Simulation summary

A N_O center in cubic Y2O3 (Ia-3, #206) (net magnetization 1 μB (q = +2), 0 μB (q = +1)) was studied in r²SCAN (remark: one charge is never the lowest (negative U); the spin is unsure; such values missed their lab check), where its relaxation energy (charge +2, from the geometry of charge +1) equals 1.21 eV, its Huang Rhys factor (charge +2, from the geometry of charge +1) equals 24, its effective phonon energy (charge +2, along the +2/+1 configuration coordinate) equals 46 meV, its relaxation energy (charge +1, from the geometry of charge +2) equals 1.21 eV, its Huang Rhys factor (charge +1, from the geometry of charge +2) equals 27 and its effective phonon energy (charge +1, along the +2/+1 configuration coordinate) equals 40 meV. Within RPBE on r2SCAN geometries, vacancy-assisted Mg migration in hexagonal V2AlC (P6_3/mmc, #194) (on the Al sublattice, in a pair with one Al vacancy) (remark: the same calculation in r2SCAN missed its lab check) is found to have an activation energy of diffusion at a fixed vacancy concentration of 0.84 eV. Within r2SCAN-D4//ωB97X-D3(BJ), the product complex of the gas-phase protolysis InHF2 + H2 → InH2F + HF (singlet) (remark: not checked against measurements) is found to have an enthalpy at 298 K relative to the separated reactants of -21.3 kJ/mol. a regular Al-Sn bond near the interface of amorphous Al2O3 on SnO(001) (0.7 Å into the SnO from interface 1, total charge 0, reaction: Al-Sn + NH3 → Al-NH2 + H-Sn) was studied in HISS + transition-state theory with a kT/h prefactor (remark: one path at one site in one model; may include a change elsewhere in the stack; not checked against measurements), where its log10 of the zero-point-corrected forward rate per second (at 125 °C) equals -22.8, its log10 of the zero-point-corrected forward rate per second (at 400 °C) equals -8.0, its log10 of the zero-point-corrected reverse rate per second (at 125 °C) equals -9.0 and its log10 of the zero-point-corrected reverse rate per second (at 400 °C) equals 0.2. Within RPBE//rev-vdW-DF2, the reaction SiH3CH3* → CH3* + SiH3* on Si-terminated Mo3Si(110) precovered with 7.4 Br per nm² (1.35 nm² cell) (remark: it binds differently on the clean surface; the top lies below the separated reactants or products) is found to have an energy of the transition state less that on the clean surface, both relative to the gas of 2.21 eV. An ordered monolayer of the carboxylic acid C7H6O2 (R-COOH → RCOO* + ½ H2, R = phenyl) on clean Cu(110) was studied in optB88-vdW on rev-vdW-DF2 geometries (remark: this kind of calculation missed its lab check), where its packing density with the lowest energy per molecule (out of 3.19, 3.72 and 4.46) equals 4.46 molecules/nm². Within r²SCAN, Cu on Si's site in Si2N2O (Cmc21) (net spin 3 μB at charge 0 and 2 μB at charge -1) is found to have a mass-weighted displacement ΔQ between the charge states (0/-1) of 1.49 amu^½ Å and a largest displacement of an atom between the charge states (0/-1) of 0.22 Å. Within HSE06 (partly with r2SCAN force constants) + T-matrix and Boltzmann transport, a Fe_i center in InN (charge state +2, 4 unpaired electrons, free-carrier scattering neglected, defect concentration 1 × 10²⁰ cm⁻³, directionally averaged) (remark: the same calculation in r2SCAN missed its lab check on dopants that give free carriers; the defect's scattering is probably a little low; leaves out scattering by the defect's spin or reorientation) is found to have a lattice thermal conductivity at 300 K (free paths limited by boundaries to 20 nm) of 8.70 W/(m K), a lattice thermal conductivity at 300 K (free paths limited by boundaries to 100 nm) of 16.9 W/(m K) and a lattice thermal conductivity at 300 K (free paths limited by boundaries to 1000 nm) of 31.5 W/(m K). the gas-phase dissociation Ga(OH)(Me-amd)2 → Ga(OH)(Me-amd) + Me-amd (Me-amd: N,N'-dimethylacetamidinato) was studied in PBE0-D3(BJ)//ωB97X-D3(BJ) (remark: not checked against measurements), where its bond dissociation energy at 0 K equals 3.57 eV. Within r²SCAN, arsenic volume diffusion in crystalline fcc rhodium (remark: this method missed its lab check) is found to have a migration barrier of the pair of substitutional As and a vacancy on Rh sites of 1.32 eV. H_i near the SiO2/Si0.5Ge0.5(001) interface, Si0.5Ge0.5 coherently strained to Si (z = 0.6 Å into a-SiO2 (z = 0 at interface 1), nearest bonded atoms 2 Si at q = +1 and 1 Si at q = -1) was studied in HISS (remark: one site in one model; shallow levels aren't counted; its rebonding leaves an atom further out short of a bond), where its stable charge with the Fermi level at the VBM of Si0.5Ge0.5 equals 1 e and its stable charge with the Fermi level at the CBM of Si0.5Ge0.5 equals -1 e. Within r2SCAN+rVV10, a Bi_Se center in monoclinic As2Se3 (C2/m, #12) (4i Wyckoff site, 3 As neighbours, mean distance 2.58 Å) is found to have a Bader charge of the Bi atom (defect charge +3) of 0.91 e, a Bader charge of the Bi atom (defect charge +1) of 0.76 e and a Bader charge of the Bi atom (defect charge -1) of 0.40 e. Within r2SCAN+rVV10, the band of the rock of CH3 bonded to Si (the 3rd highest in wavenumber of 3 such; one mode per cell) at the reacting site before the step O-SiMe3* + GaMe3 → O-GaMe2* + SiMe4 (earlier: SiMe3(NMe2) binds at O-H and loses NMe2 as HNMe2) on OH-terminated α-cristobalite SiO2(101) with 4.9 single Si-OH groups per nm² (supercell cross-section 1.6 nm²) (remark: not checked against measurements; less sure, as it couples to atoms that were held) is found to have an infrared intensity (per cell, field normal to the surface) of 0.1 km/mol. An O atom (bonded to 3 In and 1 Zn; 2.81 Å from the defect) at interstitial H (charge -1; as a hydroxyl; nearest metals Zn at 2.5 Å, In at 2.5 Å, Zn at 2.5 Å, In at 2.9 Å and Zn at 3.1 Å) in amorphous In-Zn-O with In:Zn = 2:1 was studied in HSE06 on r2SCAN geometries (remark: such values missed their lab check; a learned potential made the glass; it may ionize in a larger cell; metals trap two of the electrons, and in HSE06 such forms are almost never as stable as charge +1), where its quadrupole coupling C_Q of ¹⁷O equals 3.44 MHz. Within PBEsol on HSE06 geometries, Hf_Al–V_Al in AlN (charge +1, spin 3/2, about Cs symmetry, nucleus: Al with 4 N at 1.87 to 1.89 Å, 1.89 Å from the atom with the most spin, mean of 2 alike) (remark: the ground state is unsure; the isotropic part lacks core polarization) is found to have an isotropic ²⁷Al hyperfine coupling a of -7.31 MHz and an axial ²⁷Al hyperfine coupling b (A∥ = a + 2b) of 0.42 MHz. Within HSE06, a normal near-interfacial Ge-Ge bond in a nitrided-GeO2-on-Ge structure ((001) orientation) (1.1 Å into the Ge from interface 2, total charge 0, reaction: among the atoms of Ge-Ge + NH3, a step that breaks Ge-N, Ge-Ge and N-H and forms Ge-H, Ge-H, Ge-O and Ge-N) (remark: one path at one site in one model; an end point may not be fully relaxed; the path dips below its start; not checked against measurements) is found to have a reaction energy (final less initial state) of 0.92 eV. Within r2SCAN ΔSCF on r2SCAN+rVV10 geometries, a C atom (bonded to 3 H and C; one of 3 alike) of intact adsorbed GaEt3 on bare Ge(100) slab with p(2×2) dimer buckling (coverage 0.78 × 10¹⁴ cm⁻²) (remark: its lab check passed, but had no case like this; at best metastable, as a reacted form is lower) is found to have a core-level C 1s binding energy (from the vacuum level of the adsorbate-free surface, calibrated to one measured line) of 288.92 eV. The etch step *RuF2 + *F → RuF3(g) (the Ru is an adatom, and takes F from the terrace) on Ru(10-10) with 4.4 F/nm² on the terrace (0.92 nm^2 surface supercell) was studied in RPBE//r2SCAN+rVV10 (remark: not checked against measurements; its electronic state is in doubt; r2SCAN+rVV10's magnetism here may be an artefact; the open-shell product is less sure), where its overall barrier (largest rise from any state to a later one, desorption included) equals 3.29 eV. The band of the C-H stretch of CH3 bonded to Mo and Si (the higher in wavenumber of 2 such; 2 modes per cell) at the reacting site before the step Cl* + SiMe3* → SiMe3Cl (earlier: SiMe3Cl dissociates at its bond to Cl) on clean Mo(110) (supercell cross-section 1.1 nm²) was studied in PBEsol (remark: such values missed their lab check in r2SCAN+rVV10), where its harmonic wavenumber (intensity-weighted mean) equals 2964 cm-1. Cd_Ga–Ge_Ga in GaN (ground-state structure at each charge state q) was studied in HSEsol (remark: not checked against measurements), where its lowest principal value of the elastic dipole (positive if it expands the crystal) (charge +1, Fermi level at the valence band top) equals 6.4 eV, its middle principal value of the elastic dipole (positive if it expands the crystal) (charge +1, Fermi level at the valence band top) equals 8.8 eV and its highest principal value of the elastic dipole (positive if it expands the crystal) (charge +1, Fermi level at the valence band top) equals 12.5 eV. Within r2SCAN molecular dynamics, the Ga primary knock-on atom (PKA) in cubic GaP (F-43m, #216) (PKA bonded to 4 P, 144-atom supercell, 0 K, recoil along [1 1 0.17], 28° from the direction to a bonded neighbor, impact parameter 0.5 Å relative to the Ga atom 3.8 Å ahead) (remark: not checked against measurements; the atoms were still rearranging at a trajectory's end) is found to have a threshold displacement energy (for any lasting damage) of 34.2 eV and a threshold displacement energy (for a Frenkel pair, not necessarily of the struck atom) of 34.2 eV. Within HSE06 on r2SCAN+rVV10 geometries, F in place of O at the 180° domain wall on (21-30) in wurtzite ZnO (an IDB* with a kink every 2½ cells, whose step moves those kinks, charge +1, one defect per 89 Å² of wall) (remark: not checked against measurements) is found to have a barrier for the same area of wall without the defect of 0.486 eV. Within RPBE//r2SCAN+rVV10, the reaction Hf(hfac)* + F* + Hhfac(g) → Hf(hfac)2* + HF(g) at a top Hf atom (originally bonded to 6 F) on HfF4(-111) (1.78 nm² cell) (remark: not checked against measurements) is found to have a reaction energy of the ligand's uptake of 0.67 eV. Within r2SCAN+rVV10, the etch step (*Si)3Si• + PF5(g) → (*Si)3SiF + PF4(g) (the dangling bond taking F from PF5) on mono-F-terminated Si(111), one F per top-layer Si (1.15 nm^2 surface supercell) is found to have a zero-point correction to the activation barrier (from the adsorbed state) of -0.04 eV.